Simulation summary

Formula; Case; Theory; Remark; Distance from the Mg atom to its nearest neighbour, O (charge -2) [Å]
zircon-type hafnium(IV) silicate; interstitial magnesium (Mg_{i}); DFT-HSE06; this charge state isn't settled; 1.97